Calculated properties

DD-PBE0 on HSE06 geometries predicts that the V_Si–N_C complex in 4H-SiC (4H polytype, charge -1, spin 1, on the hexagonal site of C and the quasi-cubic site of Si, about Cs symmetry, nucleus: C with 3 Si at 1.82 to 1.83 Å, 3.31 Å from the atom with the most spin) has a ¹³C isotropic hyperfine parameter a_iso of 62.3 MHz, a ¹³C anisotropic hyperfine parameter b (A∥ = a + 2b) of 20.5 MHz and a Voronoi atomic spin population ρ of 0.470 electrons.
HSE06 gives the V_C–O_C complex in cubic diamond (C) (charge -1, spin 3/2, about Cs symmetry, nucleus: C with 4 C at 1.53 to 1.55 Å, 2.34 Å from the atom with the most spin, mean of 2 alike) (remark: the ground state is unsure) a ¹³C isotropic hyperfine parameter a_iso of 14.0 MHz, a ¹³C anisotropic hyperfine parameter b (A∥ = a + 2b) of 1.43 MHz, a Voronoi atomic spin population ρ of 0.036 electrons, a spin-up minus spin-down s occupation in the atom's PAW sphere of 0.006 electrons and a p-orbital spin population in the atom's PAW sphere of 0.019 electrons.
r2SCAN on HSE06 geometries predicts that C on Si's site next to interstitial C in diamond cubic Si in Fd-3m (charge -1, spin 1/2, about C2v symmetry, nucleus: C with 1 C at 1.44 Å and 2 Si at 1.85 Å, part of the defect, 1.44 Å from the atom with the most spin) (remark: in a test radical the isotropic part was over 25% off the all-electron value) has a ¹³C isotropic hyperfine parameter a_iso of -12.9 MHz and a ¹³C anisotropic hyperfine parameter b (A∥ = a + 2b) of 1.50 MHz.
PBEsol on HSE06 geometries gives the Ge_Si–C_Si complex in α-quartz SiO₂ (charge -1, spin 1/2, about C1 symmetry, nucleus: C with 4 O at 1.32 to 1.42 Å, part of the defect, 2.9 Å from the atom with the most spin) (remark: this charge is never the stable one) a ¹³C isotropic hyperfine parameter a_iso of -6.03 MHz, a ¹³C anisotropic hyperfine parameter b (A∥ = a + 2b) of 1.47 MHz and a Voronoi atomic spin population ρ of 0.006 electrons.
HSE06 gives the O_N–C_Si complex in β-Si₃N₄ (charge -2, spin 1/2, on the N site with 3 Si at a mean 1.74 Å, about C1 symmetry, nucleus: C with 2 N at 1.45 to 1.46 Å and 1 Si at 1.95 Å, part of the defect and with the most spin) a ¹³C isotropic hyperfine parameter a_iso of 177 MHz, a ¹³C anisotropic hyperfine parameter b (A∥ = a + 2b) of 76.9 MHz, a Voronoi atomic spin population ρ of 0.699 electrons, a spin-up minus spin-down s occupation in the atom's PAW sphere of 0.038 electrons and a p-orbital spin population in the atom's PAW sphere of 0.404 electrons.
DD-PBE0 on HSE06 geometries gives the V_O–C_O complex in beta-Ga₂O₃ (charge +1, spin 1/2, on the O site with 3 Ga at a mean 1.91 Å and the O site with 4 Ga at a mean 2.01 Å, about Cs symmetry, nucleus: C with 3 Ga at 1.91 to 1.94 Å, part of the defect and with the most spin) (remark: this charge is never the stable one) a ¹³C isotropic hyperfine parameter a_iso of 116 MHz, a ¹³C anisotropic hyperfine parameter b (A∥ = a + 2b) of 68.9 MHz and a Voronoi atomic spin population ρ of 0.833 electrons.